| crystal | symmetry | functional | electron effective mass [m_0] |
|---|---|---|---|
| HfO(SO<sub>4</sub>) | Pnma, #62 | DFT (r2SCAN) | 1.10 |
| LiTl2RuCl6 | P-3m1 | r2SCAN+rVV10 | 4.40 |
| La<sub>2</sub>CoAlO<sub>6</sub> | R-3, #148 | r2SCAN+U | 1.40 |
| CdCr<sub>2</sub>Se<sub>3</sub>S | Imm2, #44 | DFT (r2SCAN) | 0.62 |
| CaFe<sub>2</sub>Sb<sub>2</sub>(PO<sub>4</sub>)<sub>6</sub> | R-3, #148 | r2SCAN+U | 37.00 |
| Ca2BiZnO5 | Cmc21 | DFT (r2SCAN) | 1.50 |
| Ba<sub>3</sub>CaTi<sub>2</sub>O<sub>8</sub> | P-3m1, #164 | DFT (r2SCAN) | 1.60 |
| RbBaCrO<sub>4</sub> | Pnma, #62 | r2SCAN+U | 5.00 |
| ScInS<sub>3</sub> | Cmc2<sub>1</sub>, #36 | r2SCAN+rVV10 | 1.20 |
| K<sub>6</sub>(SeO<sub>5</sub>)(SeO<sub>4</sub>) | P4<sub>1</sub>2<sub>1</sub>2, #92 | DFT (r2SCAN) | 0.61 |
| KPu<sub>2</sub>Br<sub>5</sub> | Immm, #71 | r2SCAN+rVV10 | 3.00 |
| ZnCoF<sub>6</sub> | P-31c, #163 | r2SCAN+U | 38.00 |
| radium vanadium nitride RaVN2 | Cmce | DFT (r2SCAN) | 2.00 |
| Ni<sub>2</sub>Ge<sub>3</sub>O<sub>8</sub> | C2/m, #12 | r2SCAN+U | 0.41 |
| C<sub>6</sub>H<sub>5</sub>NO<sub>4</sub>S | P2<sub>1</sub>/c, #14 | r2SCAN+rVV10 | 6.40 |
| Sr<sub>2</sub>Cu<sub>2</sub>ZnO<sub>2</sub>Se<sub>2</sub> | I4/mmm, #139 | DFT (r2SCAN) | 0.19 |
| Cs<sub>4</sub>B<sub>9</sub>Se<sub>9</sub> | P-1, #2 | r2SCAN+rVV10 | 2.70 |
| Tl<sub>2</sub>GeCl<sub>4</sub>F<sub>2</sub> | C2/m, #12 | r2SCAN+rVV10 | 1.30 |
| LiYOTe | P4/nmm, #129 | DFT (r2SCAN) | 1.00 |
| Ba<sub>2</sub>ScVO<sub>6</sub> | Fm-3m, #225 | DFT (r2SCAN) | 1.00 |
| C<sub>8</sub>H<sub>16</sub>N<sub>2</sub>S<sub>4</sub> | P2<sub>1</sub>/c, #14 | r2SCAN+rVV10 | 4.70 |
| Sr2ZnCoO2S2 | P3m1 | DFT (r2SCAN) | 6.60 |
| Zn<sub>2</sub>CoTa<sub>2</sub>O<sub>8</sub> | C2/c, #15 | r2SCAN+U | 4.20 |
| ErYNCl<sub>3</sub> | C2/m, #12 | r2SCAN+rVV10 | 1.50 |
| C<sub>12</sub>H<sub>12</sub>CdN<sub>10</sub>O<sub>2</sub> | P2<sub>1</sub>/c, #14 | r2SCAN+rVV10 | 5.70 |
| Cu<sub>2</sub>TiS<sub>3</sub> | Cc, #9 | DFT (r2SCAN) | 1.60 |
| KSbP<sub>2</sub>Se<sub>6</sub> | P2<sub>1</sub>, #4 | r2SCAN+rVV10 | 2.90 |
| Rb2CeYS4 | P2/m | r2SCAN+rVV10 | 0.77 |
| Ba3LaRu2O9 | P63/mmc | DFT (r2SCAN) | 2.20 |
| YHBr<sub>3</sub> | P2/c, #13 | r2SCAN+rVV10 | 2.70 |
| KNa3Zr2Se6 | C2/m | r2SCAN+rVV10 | 1.10 |
| LiCa<sub>2</sub>InO<sub>4</sub> | P2/m, #10 | DFT (r2SCAN) | 0.38 |